Calculated properties

intermetallic Nb₂FePd (P4/mmm, tetragonal) by MACE-MPA-0 (machine-learned potential) => second-order elastic constant C44 53.44 GPa, Poisson's ratio from the Hill-averaged bulk and shear moduli 0.383, longitudinal sound speed in the polycrystalline material 5.047 km/s, transverse wave speed c_T in a polycrystalline solid 2.196 km/s, θ_D from the mean sound velocity 295.2 K
intermetallic SrMgAl₄ (P6/mmm, hexagonal), (101̄0) facet, 8.0 Å slab by HSEsol (remark: doubtful: it includes the strain energy of another functional's geometry) => surface energy σ 1.1 J/m²
CuAlGe (F-43m) by hybrid DFT (HSE06) => density of states within about 0.4 eV of the Fermi energy 0.211 states/eV per atom
intermetallic Hf₄Pd (I4/mmm, tetragonal), (110) facet, 4.5 Å slab by BLYP (remark: doubtful: it includes the strain energy of another functional's geometry) => surface energy σ 1.3 J/m²
intermetallic MgFeIr₂ (Fm3̄m, cubic), (110) facet, 8.5 Å slab by DFT (LDA) => density of states within about 0.2 eV of the Fermi energy 0.975 states/eV per atom, spin polarisation near the Fermi level 13.54 %, largest single-site spin moment (m_max) 2.844 μB
hafnium zirconium titanium selenide Hf₃ZrTiSe₁₀ (Cm, monoclinic), 2D sheet, number of layers: 2 by r2SCAN+D3(BJ) => IP 5.8 eV
indium gallium nitride In₆GaN₇ (R3̄, rhombohedral), Hᵢ× center, simulation box of 28 atoms by DFT (r2SCAN) => maximum host-atom displacement 0.358 Å
zirconium iron silicide ZrFe₁₀Si₂ (C2/m, monoclinic) by hybrid DFT (HSE06) => density of states within about 0.4 eV of the Fermi energy 0.391 states/eV per atom, spin polarisation near the Fermi level -23.37 %, largest single-site spin moment (m_max) 3.122 μB
VTaCSe2, Br substituting for Se (next to 3 Ta) in a sheet, 25% Br by SCAN => density of states within about 0.4 eV of the Fermi energy 0.359 states/eV per atom
Mo2Ir3Rh3 (P-6m2), Fe substituting for Ir, 1 in 9 by DFT (LDA) (remark: doubtful: it includes the strain energy of another functional's geometry) => substitutional energy 0.5 eV
intermetallic CaPt₂In (P6₃/mmc, hexagonal), (101̄0) facet, 7.9 Å slab by SevenNet-0 (machine-learned potential) => surface energy σ 1.0 J/m²
Y₆CSe₅ (C2/m, monoclinic), (010) facet, 17.8 Å slab by hybrid DFT (HSE06) (remark: doubtful: it includes the strain energy of another functional's geometry) => surface energy σ 0.8 J/m²
intermetallic Pt₁₆Au₂Ag₉ (C2/m, monoclinic), well-separated dopants by hybrid DFT (HSE06) => density of states within about 0.4 eV of the Fermi energy 0.595 states/eV per atom
Ga₄P₂AsSb (Pm, monoclinic), Va(Ga)× center (next to 2 As, 1 P and 1 Sb), simulation box of 32 atoms by r2SCAN+SOC => calculated energy of the lowest unoccupied state relative to the highest occupied state 0.000 eV
ZrReS4 (C2/m), sheet, 1 layer by BEEF-vdW => vacuum work function 6.0 eV
ThCr2Si2-type LaCo₂Si₂ (I4/mmm, tetragonal), Co(Si)× center, relative to the pure elements, supercell of 25 atoms by AM05 (remark: doubtful: it includes the strain energy of another functional's geometry) => formation energy 2.5 eV
calcium bismuth antimonide Ca₃Bi₂Sb (P6₃/mcm, hexagonal), Ti(Ca) center, Ti doping level: 16.7% by DFT (r2SCAN) (remark: doubtful: the k-mesh, or the interpolation on it, may be too coarse) => lattice parameter a 8.123 Å, length of lattice vector c 6.693 Å, mean distance between the dopant and its 6 nearest neighbours 2.943 Å, change in average atomic volume -6.654 %
K₂MnCl₄Br₂ (I4/mmm, tetragonal), Re(Mn) center, 1 out of 4 by OFR2 => calculated widest band gap in the vicinity of the Fermi level 0.561 eV, calculated energy of the lowest unoccupied state relative to the highest occupied state 0.289 eV
Cu₂HgSiS₄ (I4̄2m, tetragonal) by PET-OMAD-S (machine-learned potential) => shear modulus (VRH average) 27.65 GPa, aggregate Young's modulus Y (VRH) 74.47 GPa, second-order elastic constant C11 105.2 GPa, second-order elastic constant C12 73.24 GPa, second-order elastic constant C13 68.72 GPa, second-order elastic constant C33 98.52 GPa
Li₆Ba₄TaNbN₈ (C2, monoclinic) by DFT (r2SCAN) => hole effective mass (harmonic mean over directions) 1.822 m₀, Li₃Ba₂TaN₄–Li₃Ba₂NbN₄ mixing energy (C2/c endmembers as reference) -0.012 meV atom⁻¹
Ti4Nb4Rh (I4/mmm), (100) surface, 9.6 Å film by rev-vdW-DF2 => vacuum work function 3.6 eV
Ba4Mg3Ag (P4/mmm), Au substituting for Mg (14-fold site), 1 in 12 by r2SCAN+SOC => density of states within about 0.4 eV of the Fermi energy 0.904 states/eV per atom
intermetallic Co₂Pt₂Ni₇ (C2/m, monoclinic), (110) facet, 9.7 Å slab by DFT-PBEsol => density of states within about 0.2 eV of the Fermi energy 1.369 states/eV per atom, spin polarisation near the Fermi level -68.36 %, largest single-site spin moment (m_max) 2.031 μB
La2AgF8 (C2/m), (010) surface, 5.6 Å film by HISS => vacuum work function 6.4 eV